First-principles data

ωB97M-V//ωB97X-D3(BJ) gives Cl⁺ fragment ion production via e⁻ + PCl2(SH) → PCl(SH) + Cl⁺ + 2e⁻ in the gas phase (remark: not checked against measurements) a thermochemical threshold at 0 K of 16.28 eV. B2GP-PLYP-D3(BJ)//ωB97X-D3(BJ) predicts that the gas-phase ion-pair formation e⁻ + Zr(iPr)Cl3 → Zr(iPr)Cl2⁺ + Cl⁻ + e⁻ (remark: not checked against measurements) has a thermochemical threshold at 0 K of 8.14 eV. r2SCAN-D4//ωB97X-D3(BJ) predicts that the gas-phase dissociative electron attachment e⁻ + Sn(NMe2)3 → Sn(NMe2)2⁻ + NMe2 (remark: not checked against measurements) has a thermochemical threshold at 0 K of 0.28 eV. ωB97M-V//ωB97X-D3(BJ) gives the gas-phase dissociative ionization e⁻ + RuCpEt(CO) → RuCpEt⁺ + CO + 2 e⁻ (remark: not checked against measurements) a thermochemical threshold at 0 K of 8.57 eV. r2SCAN-D4//ωB97X-D3(BJ) gives the gas-phase ion-pair formation e⁻ + B(OH)3 → B(OH)2⁺ + OH⁻ + e⁻ (remark: not checked against measurements) a thermochemical threshold at 0 K of 11.33 eV. B2GP-PLYP-D3(BJ)//ωB97X-D3(BJ) gives dissociative attachment of a free electron to an isolated WI molecule to form W⁻ and I (remark: not checked against measurements; includes a large, rough spin-orbit shift) a thermochemical threshold at 0 K of 2.10 eV. ωB97M-V//ωB97X-D3(BJ) gives the O⁻ + IrOI⁺ ion-pair channel of gas-phase IrO2I under electron impact (remark: not checked against measurements; unsure, as CCSD(T) disagrees; a ground state's spin is unsure; spin-contaminated) a thermochemical threshold at 0 K of 12.83 eV. PBE0-D3(BJ)//ωB97X-D3(BJ) predicts that HfF2Cl⁺ formation from gas-phase HfF2Cl2 (e⁻ + HfF2Cl2 → HfF2Cl⁺ + Cl + 2e⁻) (remark: not checked against measurements) has a thermochemical threshold at 0 K of 13.17 eV. r2SCAN-D4//ωB97X-D3(BJ) predicts that the gas-phase dissociative electron attachment e⁻ + ZnEt → Zn + C2H5⁻ (remark: not checked against measurements) has a thermochemical threshold at 0 K of 0.92 eV. r2SCAN-D4//ωB97X-D3(BJ) gives the gas-phase dissociative ionization e⁻ + IrI(CO)2 → IrI(CO)⁺ + CO + 2 e⁻ (remark: not checked against measurements) a thermochemical threshold at 0 K of 11.43 eV. PBE0-D3(BJ)//ωB97X-D3(BJ) predicts that the gas-phase dissociative ionization e⁻ + AlMe2(O2CH) → AlMe2 + O2CH⁺ (rearranged) + 2 e⁻ (remark: not checked against measurements) has a thermochemical threshold at 0 K of 13.40 eV. PBE0-D3(BJ)//ωB97X-D3(BJ) gives the gas-phase dissociative ionization e⁻ + Mo(allyl)(CO)2 → Mo(CO)2 + allyl⁺ + 2 e⁻ (remark: not checked against measurements; a ground state's spin is unsure) a thermochemical threshold at 0 K of 11.10 eV. ωB97M-V//ωB97X-D3(BJ) gives the gas-phase dissociative ionization e⁻ + Ru(NH2)3 → Ru(NH2)2 + NH2⁺ + 2 e⁻ (remark: not checked against measurements; a ground state's spin is unsure) a thermochemical threshold at 0 K of 14.37 eV. PBE0-D3(BJ)//ωB97X-D3(BJ) predicts that Cl⁺ fragment ion production via e⁻ + IrCl3(OH) → IrCl2(OH) + Cl⁺ + 2e⁻ in the gas phase (remark: not checked against measurements; a ground state's spin is unsure) has a thermochemical threshold at 0 K of 15.49 eV. B2GP-PLYP-D3(BJ)//ωB97X-D3(BJ) gives the gas-phase dissociative electron attachment e⁻ + ZrCl3(O2CH) → ZrCl3⁻ + O2CH (remark: not checked against measurements; a ground state's spin is unsure; spin-contaminated) a thermochemical threshold at 0 K of 4.18 eV. B2GP-PLYP-D3(BJ)//ωB97X-D3(BJ) gives the gas-phase dissociative ionization e⁻ + GeF2Br2 → GeFBr2⁺ + F + 2 e⁻ (remark: not checked against measurements) a thermochemical threshold at 0 K of 13.56 eV. r2SCAN-D4//ωB97X-D3(BJ) predicts that the gas-phase DEA reaction RhF6 + e⁻ → RhF5 + F⁻ (remark: not checked against measurements) has a thermochemical threshold at 0 K of -0.56 eV. PBE0-D3(BJ)//ωB97X-D3(BJ) gives the gas-phase DEA reaction OsOCl2 + e⁻ → OsOCl + Cl⁻ (remark: not checked against measurements; includes a large, rough spin-orbit shift) a thermochemical threshold at 0 K of 0.27 eV. PBE0-D3(BJ)//ωB97X-D3(BJ) gives the gas-phase dissociative electron attachment e⁻ + HfCp(OMe) → Hf(OMe) + Cp⁻ (remark: not checked against measurements) a thermochemical threshold at 0 K of 2.56 eV. r2SCAN-D4//ωB97X-D3(BJ) gives the gas-phase ion-pair formation e⁻ + InCl2(NMe3) → InCl2⁻ + NMe3⁺ + e⁻ (remark: not checked against measurements) a thermochemical threshold at 0 K of 5.41 eV. CCSD(T)//ωB97X-D3(BJ) gives dissociative electron attachment to gas-phase C3F3 forming C2F⁻ and CF2 (parent molecule: trifluoropropargyl radical) (remark: not checked against measurements) a thermochemical threshold at 0 K of 0.69 eV. PBE0-D3(BJ)//ωB97X-D3(BJ) predicts that the gas-phase dissociative electron attachment e⁻ + TeH(OMe) → Te(OMe)⁻ + H (remark: not checked against measurements) has a thermochemical threshold at 0 K of 0.71 eV. PBE0-D3(BJ)//ωB97X-D3(BJ) gives the SiCl3⁺ + SiH3O + 2e⁻ channel in electron ionization of gas-phase SiCl3(OSiH3) (remark: not checked against measurements) a thermochemical threshold at 0 K of 13.45 eV. r2SCAN-D4//ωB97X-D3(BJ) predicts that the gas-phase dissociative electron attachment e⁻ + Nb(O)Me3 → NbMe3⁻ + O (remark: not checked against measurements) has a thermochemical threshold at 0 K of 7.42 eV. ωB97M-V//ωB97X-D3(BJ) gives dissociative electron capture by OF to give O + F⁻ in the gas phase (remark: not checked against measurements) a thermochemical threshold at 0 K of -1.05 eV. ωB97M-V//ωB97X-D3(BJ) gives the gas-phase ion-pair formation e⁻ + InHMe → InMe⁺ + H⁻ + e⁻ (remark: not checked against measurements) a thermochemical threshold at 0 K of 8.05 eV. r2SCAN-D4//ωB97X-D3(BJ) gives the gas-phase ion-pair formation e⁻ + AlMe(NMe2)2 → AlMe(NMe2)⁺ + NMe2⁻ + e⁻ (remark: not checked against measurements) a thermochemical threshold at 0 K of 9.58 eV. CCSD(T)//ωB97X-D3(BJ) gives the gas-phase dissociative ionization e⁻ + Ta(NH2) → Ta + NH2⁺ + 2 e⁻ (remark: not checked against measurements; an atom's spin-orbit lowering may be too small) a thermochemical threshold at 0 K of 15.02 eV. r2SCAN-D4//ωB97X-D3(BJ) predicts that the gas-phase dissociative ionization e⁻ + SnH2Me2 → SnH2Me⁺ + CH3 + 2 e⁻ (remark: not checked against measurements) has a thermochemical threshold at 0 K of 9.89 eV. ωB97M-V//ωB97X-D3(BJ) predicts that dissociative electron attachment to gas-phase AsH2(CF3) forming CF3⁻ and AsH2 (remark: not checked against measurements) has a thermochemical threshold at 0 K of 0.92 eV. ωB97M-V//ωB97X-D3(BJ) gives the gas-phase dissociative ionization e⁻ + AlEt3 → AlEt2⁺ + C2H5 + 2 e⁻ (remark: not checked against measurements) a thermochemical threshold at 0 K of 9.26 eV. r2SCAN-D4//ωB97X-D3(BJ) gives dissociative electron attachment to gas-phase CaCl2 yielding CaCl⁻ + Cl (remark: not checked against measurements) a thermochemical threshold at 0 K of 3.96 eV.